First-principles data

ZnTe, H_Te center, charge +1, H relaxed off the site, like an interstitial beside a vacancy
functional: r2SCAN meta-GGA
d(H–Zn) for the 2 closest Zn neighboring H or its starting site: 1.78 Å
spring constant for stretching between hydrogen and each of the 2 closest zinc atoms adjacent to it or to its initial position: 1.6 eV/Å²
H–Zn distance (3rd to 4th nearest Zn among the neighbors of H and of its initial site): 4.00 Å
H–Zn stretching force constant for the 3rd to 4th nearest Zn among the neighbors of H and of its initial site: -0.1 eV/Å²